r²SCAN predicts that Bi grain-boundary diffusion in fcc Ir along the Σ5 (210)[001] symmetric tilt boundary (remark: this method missed its lab check) has a substitutional Bi energy relative to the most stable Bi site there of 0.41 eV, an energy of the Bi_Ir–v_Ir pair above the most favourable Bi configuration there of 0.00 eV and a ΔE_int for Bi (interstitial or interstitialcy, relative to the most stable Bi state there) of 2.23 eV.